| formula | symmetry | case | theory | remark | interaction energy of the pair (negative for attraction) [eV] |
|---|---|---|---|---|---|
| ZnTa2SO5 | P1 | middle pair | SCAN+rVV10 | doubtful: it includes the strain energy of another functional's geometry | 0.218 |
| Ta9Re2Si16 | C2 | middle pair | r2SCAN+SOC | doubtful: it includes the strain energy of another functional's geometry | -0.956 |
| V7PbAl4C4 | P-6m2 | middle pair | rev-vdW-DF2 | doubtful: it includes the strain energy of another functional's geometry | 0.033 |
| HfSc8Ge3N3 | P1 | close dopant pair | PET-OMAD-S (machine-learned potential) | - | 0.064 |
| Mg7AuC12 | P1 | middle pair | HSE06 hybrid DFT | doubtful: it includes the strain energy of another functional's geometry | -0.658 |
| Pt3BSi8P6 | P1 | close dopant pair | BEEF-vdW | doubtful: it includes the strain energy of another functional's geometry | -0.062 |
| In2B25P27 | Imm2 | close dopant pair | SevenNet-0 (machine-learned potential) | - | 0.130 |
| Cu4Al7NiO16 | Cmm2 | close dopant pair | optPBE-vdW | doubtful: it includes the strain energy of another functional's geometry | -0.115 |